DFT results

| formula | symmetry | system | functional | magnetic moment of Sb [μB] | relaxation volume [Å³] | shortest Sb-V distance [Å] | shortest Sb-C distance [Å] |
|---|---|---|---|---|---|---|---|
| V2AlC | P63/mmc | Sb substitutional on C | DFT (r2SCAN) | 0 | 25.2 | 2.37 | 2.92 |